{"compound": "HfZrO4", "space_group": "Cmmm", "system": "Na on Hf's site", "method": "DD-RSH-CAM", "off-center displacement of Na (charge state +1) [Å]": 0.29}